{"formula": "β-gallium oxide", "sg": "C2/m, monoclinic", "case": "Li dopant on a Ga site adjacent to a N dopant on an O site (Li_Ga–N_O), charge +3, at a 4-fold site of Ga and a 3-fold site of O, C1 symmetry, local vibrational mode: the 2nd highest of 3, mainly a stretch of O-N", "xc": "DFT-r2SCAN", "fraction of the mode's kinetic energy localized on the defect's N atom": 0.62, "fraction of the mode's kinetic energy on one O atom 1.26 Å from the defect N atom": 0.37}
{"formula": "2L-CdBr2 (antiparallel, AbC AcB → AbC BaC sliding)", "case": "sites lettered from the bottom, anions in capitals", "xc": "optB86b-vdW", "remark": "not checked against measurements; sensitive to the choice of valence shells", "interlayer binding energy Eb [meV/Å²]": 15.68, "interlayer sliding barrier [meV per unit cell]": 14.13, "E_barrier/A for interlayer sliding [meV/Å²]": 1.037, "peak shear stress between the layers [MPa]": 227}
{"formula": "clean m-ZrO2(-111)", "case": "surface Zr atom (bonded to 6 O and H, and to C of the adsorbate; 1.5 Å below the adsorbate-free surface's top heavy atom) beside intact adsorbed Zr(NEtMe)4, coverage 0.75 per nm²", "xc": "HSE06 ΔSCF on r2SCAN+rVV10 geometries", "remark": "its lab check passed, but had no case like this; less sure, as electrons probably drifted into a level that the hole pulls down; less sure for a transition metal in a compound", "XPS chemical shift of Zr 3d5/2 from the substrate component [eV]": -0.04}
{"formula": "reaction Cu(hfac)(cod)(g) + 3 Al(CH3CH(CH2)CH3)3(g) → CuAl2(s) + Al(CH3CH(CH2)CH3)2(hfac)(g) + cod(g) + 7/2 CH3CH(CH3)CH3(g) + 7/2 CH3C(CH2)CH3(g)", "case": "cod: 1,5-cyclooctadiene, hfac: hexafluoroacetylacetonate", "xc": "rev-vdW-DF2", "remark": "this method missed its lab check, putting depositions too far uphill", "reaction energy (electronic) [eV]": -2.48, "reaction Gibbs energy at 200 °C with all gaseous species at partial pressures of 1 bar [eV]": -6.19, "reaction Gibbs energy at 300 °C with all gaseous species at partial pressures of 1 bar [eV]": -6.92, "reaction Gibbs energy at 400 °C with all gaseous species at partial pressures of 1 bar [eV]": -7.64}